rev-vdW-DF2 run on CH₃CCH₃(ads) → CH₃CCH₂(ads) + H(ads) on CoSi(100) with mixed Co/Si termination finished: carbon-hydrogen distance in the activated complex (bond being broken) = 1.75 Å, magnitude of the TS imaginary frequency with the slab atoms held fixed = 553 1/cm, total net Bader charge of the adsorbed species in the TS geometry = -0.80 e, ΔZPE‡ (forward) = -0.10 eV
r2SCAN on HSE06 geometries run on hexagonal boron nitride, oxygen-for-nitrogen substitution (O_N), at the measured lattice, charge 0, spin 1/2, about Cs symmetry, nucleus: N with 3 B at 1.43 to 1.46 Å, 3.88 Å from the atom with the most spin, mean of 2 alike (remark: the sign means little, as η is near 1) finished: quadrupolar coupling constant CQ for nitrogen-14 = -0.12 MHz
ωB97M-V//ωB97X-D3(BJ) run on gas-phase dissociative ionization e⁻ + Hdmamp → CH3C(CH2)(CH3)OH + NMe2⁺ + 2 e⁻, parent molecule: 1-dimethylamino-2-methyl-2-propanol (remark: a ground state's spin is unsure; the ion is taken intact, though it has a lower isomer) finished: 0 K thermochemical limit for the reaction = 12.20 eV
ωB97M-V//ωB97X-D3(BJ) run on gaseous SnMe3(NH2), name: amidotrimethyltin finished: N 2p AO contribution to the ionized MO (vertical ionization) = 72 %, C 2p AO contribution to the ionized MO (vertical ionization) = 20 %, √⟨r²⟩ of the orbital emptied upon vertical ionization = 1.8 Å
DD-RSH-CAM run on trigonal tellurium (No. 152), arsenic interstitial (Asᵢ) (remark: a lower state may be missing; this method missed its lab check) finished: maximum stable charge state = 1 e, minimum stable charge q_min = -1 e
HSE06 on r2SCAN+rVV10 geometries run on zinc blende Ga0.75Sc0.25N with La on 16.7% of the cation sites, stress-free, one quasi-random Ga28Sc12La8N48 cell (remark: not checked against measurements) finished: valence band top measured from that of the wurtzite phase, using anion alignment = -0.05 eV, LUMO level relative to the wurtzite phase's LUMO, aligned at the anions = -0.02 eV
r2SCAN+rVV10 run on tetragonal (P42/nmc) ZrO2 with Sr on 6.25% of the cation sites and compensating vacancies on 3.12% of the O sites, with the dopants filling adjacent cation planes in turn, normal to the polar phase's b axis, stress-free, Zr30Sr2O62 cell (remark: not checked against measurements) finished: Hill average of the bulk modulus, KH = 200 GPa, shear modulus (Voigt–Reuss–Hill average) = 68 GPa
ωB97M-V//ωB97X-D3(BJ) run on gaseous RhCl(NH2), name: amidochlororhodium (remark: a ground state's spin is unsure) finished: Rh 4d AO contribution to the ionized MO (vertical ionization) = 74 %, Cl 3p AO contribution to the ionized MO (vertical ionization) = 25 %, √⟨r²⟩ of the orbital emptied upon vertical ionization = 1.4 Å
r2SCAN+rVV10 run on adsorbate-free MgO(100), top Mg atom (originally bonded to 5 O) carrying 2 Cl (the surface has 2 H on its O atoms), lateral cell area of 1.41 nm² (remark: a state may be metastable) finished: Mg Bader charge = 1.72 e, total ligand charge from Bader analysis = -1.69 e, Δz of the Mg atom (positive outward) = 1.20 Å, shortest Mg–surface bond length = 1.98 Å, no. of Mg-surface bonds left = 2
rev-vdW-DF2 + harmonic transition-state theory run on H diffusion toward the bulk at the Si-terminated NiSi₂(111) surface, the most weakly bound atom of an adsorbed layer of 9.8 H atoms/nm² (5 per cell), with the others left on the surface, from its most stable site on the surface to that up to 2.58 Å deep, no tunneling (remark: not checked against measurements) finished: log10 of the rate coefficient in 1/s at 200 °C = -1.2, log10 of the rate coefficient in 1/s at 300 °C = 1.3, log10 of the rate coefficient in 1/s at 400 °C = 3.0
HSE06 on r2SCAN geometries run on non-crystalline In–Ga–Zn oxide with [In]:[Ga]:[Zn] = 5:1:3, O atom (bonded to 2 In, 1 Ga and 1 Zn at 1.85 to 2.23 Å), non-defective cell, melt-quench realization 1 (remark: such values missed their lab check; a learned potential made the glass) finished: ¹⁷O quadrupole coupling constant (C_Q) = 3.09 MHz
PBE0-D3(BJ)//ωB97X-D3(BJ) run on gaseous FeOBr⁺, quintet, cation of: bromooxoiron finished: spin-state electronic energy gap (septet minus quintet) = 0.41 eV
r2SCAN + Landauer transport run on H at the asymmetric 104° grain boundary (2 -3 5)/(-1 0 -1) in MnP-type NiSi, lowest-energy structure located, 3.16 solutes per nm² (remark: this method missed its lab check on pure metals' clean boundaries; the solute changed the boundary's structure; may depend on the cell's size; may not be converged) finished: excess specific resistance relative to the clean boundary = -0.201 fΩ m², areal resistance = 1.74 fΩ m², mean electron reflection probability for incidence from the (2 3̄ 5) grain = 49.1 %, mean electron reflection probability for incidence from the (1̄ 0 1̄) grain = 52.9 %, Landauer conductance per unit area = 0.2938 ×10¹⁵ S/m²
HSE06 ΔSCF on r2SCAN geometries run on In-Ga-O in the amorphous phase (In:Ga at. ratio 3:1), O atom (of a hydroxyl; neighbours In at 2.15 Å (which has 6 O), In at 2.19 Å (5 O); H at 0.972 Å; 0.97 Å from the defect) at interstitial H (charge -1; as a hydroxyl; nearest metals In at 2.6 Å, In at 2.6 Å, In at 3.2 Å, Ga at 3.2 Å and In at 3.3 Å) (remark: a learned potential made the glass; it may ionize in a larger cell; metals trap two of the electrons, and in HSE06 such forms are almost never as stable as charge +1; without the cell's charged background, about 0.2 eV higher per unit of positive charge) finished: oxygen 1s core-level binding energy minus its mean value in the film without defects = 0.88 eV
RPBE ΔSCF on r2SCAN+rVV10 geometries run on clean (111) surface of rhodium, surface Rh atom (bonded to H and 9 Rh; level with the adsorbate-free surface's top heavy atom; one of 7 alike) beside the adsorbed product of the step SiH3* → SiH2* + H* (earlier: SiH4 dissociates at its bond to H), at a coverage of 1.01/nm² (remark: its lab check passed, but had no case like this; two H had left the Si atom beforehand, which the equation doesn't show; the product may have lower forms) finished: binding energy Eb of the rhodium 3d5/2 level with respect to the Fermi energy after calibration to one experimental line = 306.84 eV, ΔBE(Rh 3d5/2) vs. the substrate peak = -0.38 eV
B3LYP-D4/C-PCM with no outer waters run on aqueous [CeCl(OH)(H2O)6]⁺, dodecahedral, doublet finished: r(O–H) for the most positive H = 0.970 Å, ZPE correction = 400.2 kJ mol⁻¹, coordination number of Ce = 8